Relaxed structures from a DFT study of atomic H adsorbed on Rh(111) precovered with 9.9 H per nm²

They can include metastable forms and reference structures, such as a clean host or a free molecule. Learned potentials proposed many of the starting structures, and made any amorphous part.

A slab (H11Rh64), relaxed in rev-vdW-DF2 with the first 32 atoms held:
75
Lattice="10.7803 0 0 -5.3901 9.336 0 0 0 20" pbc="T T F"
Rh 0 1.556 6
Rh 2.695 1.556 6
Rh 5.39 1.556 6
Rh 8.085 1.556 6
Rh -1.347 3.89 6
Rh 1.347 3.89 6
Rh 4.043 3.89 6
Rh 6.738 3.89 6
Rh -2.695 6.224 6
Rh 0 6.224 6
Rh 2.695 6.224 6
Rh 5.39 6.224 6
Rh -4.043 8.558 6
Rh -1.348 8.558 6
Rh 1.348 8.558 6
Rh 4.043 8.558 6
Rh 1.347 0.778 8.2
Rh 4.043 0.778 8.2
Rh 6.738 0.778 8.2
Rh 9.433 0.778 8.2
Rh 0 3.112 8.2
Rh 2.695 3.112 8.2
Rh 5.39 3.112 8.2
Rh 8.085 3.112 8.2
Rh -1.347 5.446 8.2
Rh 1.347 5.446 8.2
Rh 4.043 5.446 8.2
Rh 6.738 5.446 8.2
Rh -2.695 7.78 8.2
Rh 0 7.78 8.2
Rh 2.695 7.78 8.2
Rh 5.39 7.78 8.2
Rh 0.001 -0.001 10.371
Rh 2.693 0.002 10.37
Rh 5.388 0.003 10.367
Rh 8.085 0 10.366
Rh -1.348 2.335 10.366
Rh 1.347 2.334 10.374
Rh 4.041 2.334 10.369
Rh 6.735 2.336 10.37
Rh 0 4.665 10.361
Rh 2.697 4.667 10.368
Rh 5.389 4.67 10.369
Rh 8.082 4.668 10.367
Rh -1.351 7.004 10.366
Rh 1.35 7.004 10.361
Rh 4.043 7.003 10.374
Rh 6.735 7.003 10.37
Rh -0.038 1.553 12.582
Rh 2.694 1.556 12.606
Rh 5.38 1.575 12.575
Rh 8.089 1.554 12.577
Rh -1.351 3.908 12.57
Rh 1.324 3.932 12.576
Rh 4.044 3.889 12.568
Rh 6.716 3.889 12.575
Rh -2.686 6.236 12.576
Rh -0.001 6.225 12.554
Rh 2.648 6.223 12.576
Rh 5.39 6.225 12.606
Rh -1.354 8.544 12.576
Rh -4.05 8.562 12.568
Rh 1.33 8.553 12.57
Rh 4.027 8.592 12.582
H 6.726 0.787 13.547
H 2.696 3.135 13.55
H 8.071 3.118 13.547
H 4.023 5.434 13.549
H 1.327 0.772 13.556
H 4.039 0.788 13.57
H -0.025 3.137 13.556
H 6.728 5.444 13.57
H -1.327 6.99 13.574
H 2.661 7.789 13.556
H 5.386 7.8 13.556

A slab (H11Rh64), relaxed in rev-vdW-DF2 with the first 32 atoms held:
75
Lattice="10.7803 0 0 -5.3901 9.336 0 0 0 20" pbc="T T F"
Rh 0 1.556 6
Rh 2.695 1.556 6
Rh 5.39 1.556 6
Rh 8.085 1.556 6
Rh -1.347 3.89 6
Rh 1.347 3.89 6
Rh 4.043 3.89 6
Rh 6.738 3.89 6
Rh -2.695 6.224 6
Rh 0 6.224 6
Rh 2.695 6.224 6
Rh 5.39 6.224 6
Rh -4.043 8.558 6
Rh -1.348 8.558 6
Rh 1.348 8.558 6
Rh 4.043 8.558 6
Rh 1.347 0.778 8.2
Rh 4.043 0.778 8.2
Rh 6.738 0.778 8.2
Rh 9.433 0.778 8.2
Rh 0 3.112 8.2
Rh 2.695 3.112 8.2
Rh 5.39 3.112 8.2
Rh 8.085 3.112 8.2
Rh -1.347 5.446 8.2
Rh 1.347 5.446 8.2
Rh 4.043 5.446 8.2
Rh 6.738 5.446 8.2
Rh -2.695 7.78 8.2
Rh 0 7.78 8.2
Rh 2.695 7.78 8.2
Rh 5.39 7.78 8.2
Rh 0.002 0.005 10.358
Rh 2.696 0.005 10.375
Rh 5.386 0.005 10.37
Rh 8.082 0.006 10.366
Rh -1.35 2.338 10.367
Rh 1.349 2.333 10.372
Rh 4.041 2.33 10.375
Rh 6.736 2.336 10.377
Rh -0.004 4.666 10.367
Rh 2.694 4.661 10.357
Rh 5.392 4.664 10.368
Rh 8.083 4.668 10.375
Rh -4.04 7.003 10.368
Rh -1.351 7.003 10.37
Rh 1.345 7.004 10.357
Rh 4.043 7.003 10.358
Rh 0.022 6.247 12.545
Rh 2.689 6.212 12.539
Rh 5.347 6.25 12.549
Rh 4.057 8.559 12.547
Rh -0.039 1.536 12.572
Rh 5.383 1.548 12.605
Rh 8.101 1.54 12.575
Rh 2.679 1.563 12.62
Rh -1.345 3.892 12.598
Rh 1.344 3.933 12.574
Rh 4.017 3.935 12.569
Rh 6.711 3.907 12.603
Rh -2.706 6.245 12.602
Rh -1.33 8.548 12.574
Rh 1.333 8.536 12.574
Rh -4.092 8.556 12.573
H -1.331 5.468 13.545
H 2.694 7.762 13.534
H 1.298 0.766 13.566
H 4.047 0.765 13.572
H 6.741 0.757 13.554
H -0.012 3.118 13.55
H 5.368 3.129 13.555
H 8.083 3.107 13.552
H 2.68 3.161 13.565
H 6.705 5.473 13.555
H -2.704 7.788 13.551

A slab (H11Rh64), relaxed in rev-vdW-DF2 with the first 32 atoms held:
75
Lattice="10.7803 0 0 -5.3901 9.336 0 0 0 20" pbc="T T F"
Rh 0 1.556 6
Rh 2.695 1.556 6
Rh 5.39 1.556 6
Rh 8.085 1.556 6
Rh -1.347 3.89 6
Rh 1.347 3.89 6
Rh 4.043 3.89 6
Rh 6.738 3.89 6
Rh -2.695 6.224 6
Rh 0 6.224 6
Rh 2.695 6.224 6
Rh 5.39 6.224 6
Rh -4.043 8.558 6
Rh -1.348 8.558 6
Rh 1.348 8.558 6
Rh 4.043 8.558 6
Rh 1.347 0.778 8.2
Rh 4.043 0.778 8.2
Rh 6.738 0.778 8.2
Rh 9.433 0.778 8.2
Rh 0 3.112 8.2
Rh 2.695 3.112 8.2
Rh 5.39 3.112 8.2
Rh 8.085 3.112 8.2
Rh -1.347 5.446 8.2
Rh 1.347 5.446 8.2
Rh 4.043 5.446 8.2
Rh 6.738 5.446 8.2
Rh -2.695 7.78 8.2
Rh 0 7.78 8.2
Rh 2.695 7.78 8.2
Rh 5.39 7.78 8.2
Rh 2.692 0.001 10.376
Rh 5.385 0.002 10.369
Rh 8.085 0.003 10.368
Rh 10.777 0 10.373
Rh 1.344 2.334 10.368
Rh 4.038 2.333 10.369
Rh 6.734 2.335 10.366
Rh 9.43 2.333 10.368
Rh -0.004 4.668 10.359
Rh 2.691 4.671 10.366
Rh 5.387 4.67 10.358
Rh 8.081 4.671 10.367
Rh -4.045 7.007 10.372
Rh -1.353 7.008 10.367
Rh 1.345 7.006 10.363
Rh 4.039 7.008 10.367
Rh 1.31 3.904 12.546
Rh 6.7 3.914 12.547
Rh -0.015 1.592 12.575
Rh 2.679 1.578 12.605
Rh 5.38 1.575 12.572
Rh 8.068 1.566 12.601
Rh -1.335 3.896 12.573
Rh 4.054 3.896 12.569
Rh -2.71 6.219 12.575
Rh 0.006 6.227 12.57
Rh 2.673 6.237 12.583
Rh 5.394 6.209 12.567
Rh 1.334 8.546 12.575
Rh -4.056 8.554 12.611
Rh -1.341 8.554 12.573
Rh 4.016 8.556 12.574
H 2.679 3.136 13.547
H 8.062 3.138 13.539
H 1.329 0.802 13.563
H 4.04 0.793 13.554
H 6.719 0.788 13.563
H 9.412 0.796 13.558
H -1.349 5.443 13.559
H 4.053 5.441 13.559
H 1.352 6.992 13.594
H -2.704 7.77 13.563
H 5.374 7.762 13.557

A slab (H11Rh64), relaxed in rev-vdW-DF2 with the first 32 atoms held:
75
Lattice="10.7803 0 0 -5.3901 9.336 0 0 0 20" pbc="T T F"
Rh 0 1.556 6
Rh 2.695 1.556 6
Rh 5.39 1.556 6
Rh 8.085 1.556 6
Rh -1.347 3.89 6
Rh 1.347 3.89 6
Rh 4.043 3.89 6
Rh 6.738 3.89 6
Rh -2.695 6.224 6
Rh 0 6.224 6
Rh 2.695 6.224 6
Rh 5.39 6.224 6
Rh -4.043 8.558 6
Rh -1.348 8.558 6
Rh 1.348 8.558 6
Rh 4.043 8.558 6
Rh 1.347 0.778 8.2
Rh 4.043 0.778 8.2
Rh 6.738 0.778 8.2
Rh 9.433 0.778 8.2
Rh 0 3.112 8.2
Rh 2.695 3.112 8.2
Rh 5.39 3.112 8.2
Rh 8.085 3.112 8.2
Rh -1.347 5.446 8.2
Rh 1.347 5.446 8.2
Rh 4.043 5.446 8.2
Rh 6.738 5.446 8.2
Rh -2.695 7.78 8.2
Rh 0 7.78 8.2
Rh 2.695 7.78 8.2
Rh 5.39 7.78 8.2
Rh 5.388 9.334 10.35
Rh 2.701 0.001 10.369
Rh 5.388 0.002 10.378
Rh 8.078 0.002 10.367
Rh 1.352 2.338 10.359
Rh 4.047 2.336 10.375
Rh 6.732 2.337 10.379
Rh 9.424 2.338 10.36
Rh -0.004 4.674 10.358
Rh 2.699 4.67 10.366
Rh 5.39 4.664 10.377
Rh 8.079 4.671 10.377
Rh -1.35 7.004 10.376
Rh 1.346 7.006 10.367
Rh 4.042 6.998 10.365
Rh 6.738 6.997 10.37
Rh -0.006 1.546 12.517
Rh 1.31 3.897 12.544
Rh -4.097 8.589 12.545
Rh 4.074 8.58 12.546
Rh 8.124 1.547 12.572
Rh 2.636 1.557 12.579
Rh 5.378 1.562 12.605
Rh -1.313 3.867 12.567
Rh 4.011 3.903 12.613
Rh 6.734 3.893 12.61
Rh -2.714 6.237 12.607
Rh 0.02 6.201 12.567
Rh 2.675 6.225 12.574
Rh 5.374 6.262 12.58
Rh -1.376 8.572 12.603
Rh 1.355 8.558 12.6
H -1.325 5.426 13.541
H 0.002 7.768 13.545
H 2.702 7.794 13.549
H 4.011 0.785 13.563
H 6.756 0.78 13.555
H 2.634 3.119 13.56
H 5.382 3.118 13.575
H 8.122 3.097 13.552
H 4.016 5.469 13.568
H 6.725 5.464 13.571
H -2.737 7.801 13.555

A slab (H11Rh64), relaxed in rev-vdW-DF2 with the first 32 atoms held:
75
Lattice="10.7803 0 0 -5.3901 9.336 0 0 0 20" pbc="T T F"
Rh 0 1.556 6
Rh 2.695 1.556 6
Rh 5.39 1.556 6
Rh 8.085 1.556 6
Rh -1.347 3.89 6
Rh 1.347 3.89 6
Rh 4.043 3.89 6
Rh 6.738 3.89 6
Rh -2.695 6.224 6
Rh 0 6.224 6
Rh 2.695 6.224 6
Rh 5.39 6.224 6
Rh -4.043 8.558 6
Rh -1.348 8.558 6
Rh 1.348 8.558 6
Rh 4.043 8.558 6
Rh 1.347 0.778 8.2
Rh 4.043 0.778 8.2
Rh 6.738 0.778 8.2
Rh 9.433 0.778 8.2
Rh 0 3.112 8.2
Rh 2.695 3.112 8.2
Rh 5.39 3.112 8.2
Rh 8.085 3.112 8.2
Rh -1.347 5.446 8.2
Rh 1.347 5.446 8.2
Rh 4.043 5.446 8.2
Rh 6.738 5.446 8.2
Rh -2.695 7.78 8.2
Rh 0 7.78 8.2
Rh 2.695 7.78 8.2
Rh 5.39 7.78 8.2
Rh 5.391 -0.001 10.366
Rh 1.344 2.336 10.363
Rh 4.046 2.337 10.36
Rh 6.736 2.34 10.376
Rh 9.425 2.336 10.361
Rh -0.006 4.673 10.361
Rh 2.697 4.673 10.36
Rh 5.393 4.672 10.376
Rh 8.079 4.672 10.378
Rh -1.353 7 10.376
Rh 1.347 7.005 10.366
Rh 4.045 7.001 10.373
Rh 6.736 6.998 10.376
Rh -2.696 9.331 10.36
Rh 2.692 9.335 10.366
Rh 5.386 9.331 10.36
Rh -0.015 1.557 12.553
Rh 2.692 1.558 12.556
Rh 5.339 1.555 12.57
Rh 8.114 1.554 12.571
Rh -1.324 3.876 12.566
Rh 1.339 3.902 12.553
Rh 4.002 3.883 12.565
Rh 6.728 3.891 12.615
Rh -2.701 6.231 12.615
Rh 0.017 6.2 12.571
Rh 2.658 6.203 12.573
Rh 5.371 6.235 12.618
Rh -4.057 8.597 12.565
Rh -1.372 8.602 12.57
Rh 1.335 8.565 12.589
Rh 4.042 8.6 12.573
H 6.728 0.777 13.536
H 1.348 2.334 13.532
H -0.004 7.789 13.536
H 2.673 7.793 13.54
H 5.349 3.102 13.556
H 8.114 3.101 13.555
H -1.324 5.427 13.555
H 3.996 5.431 13.562
H 6.727 5.452 13.586
H -2.707 7.821 13.556
H 5.379 7.828 13.562
